DFT results

When Rb6ZnAs2Te [R-3m] is calculated with r2SCAN+rVV10, the formation energy is -0.7 eV/atom.
We ran r2SCAN+U on Cu2V4O11 [C2/m] and found that its formation energy is -2.0 eV/atom.
When palladium monoselenide [P42/mmc] is calculated with HSE06, the formation energy is -0.5 eV/atom.
When Sc2InN [P63/mmc] is calculated with r²SCAN, the formation energy is -1.3 eV/atom.
When Zn16PbSn15As8P24 [P1] is calculated with r2SCANh, the formation energy is -0.3 eV/atom.
When BaSr3Hf2O7S [Cmmm] is calculated with r²SCAN, the formation energy is -3.4 eV/atom.
We ran r²SCAN on Heusler TbCu2In and found that its formation energy is -0.4 eV/atom.
We ran r²SCAN on Al2SiB2 [P63cm] and found that its formation energy is 0.0 eV/atom.
When Ge2Si [P42/ncm] is calculated with r2SCAN+rVV10, the formation energy is 0.1 eV/atom.
When Tb6ThSe8 [Cmcm] is calculated with r²SCAN, the formation energy is -2.0 eV/atom.
When K2Th2Se5 [Cmc21] is calculated with r²SCAN, the formation energy is -1.9 eV/atom.
When GeVO4 [Cmcm] is calculated with HSE06, the formation energy is -2.1 eV/atom.
When InAlP2 [Pmc21] is calculated with r²SCAN, the formation energy is -0.5 eV/atom.
We ran r²SCAN on InRe3N6 [P6322] and found that its formation energy is -0.2 eV/atom.
When Ac5Si4 [Pnma] is calculated with r²SCAN, the formation energy is -0.6 eV/atom.
We ran r2SCAN+rVV10 on AuTlSb [Pna21] and found that its formation energy is -0.1 eV/atom.
When schafarzikite-type CoAs2O4 is calculated with r2SCAN+U, the formation energy is -1.4 eV/atom.
When GdIn6GaSe20 [P1] is calculated with r2SCAN+rVV10, the formation energy is -0.6 eV/atom.
Experiment gives TiO2 (phase not stated) a formation enthalpy of -939.7 kJ/mol (298.15 K). We ran r²SCAN on TiO2 [Pbcn] and found that its formation energy is -3.3 eV/atom.
When NbV2Re6N6 [P63/mmc] is calculated with r²SCAN, the formation energy is -0.6 eV/atom.
We ran r2SCAN+rVV10 on AuIn31P31I [R3m] and found that its formation energy is -0.3 eV/atom.
We ran r2SCAN+rVV10 on sodium bismuth disulfide [P41212] and found that its formation energy is -0.9 eV/atom.
When LaZn3As3 [C2/m] is calculated with PBEsol, the formation energy is -0.5 eV/atom.
We ran r2SCANh on Sr32Ge8N31Cl [P1] and found that its formation energy is -0.8 eV/atom.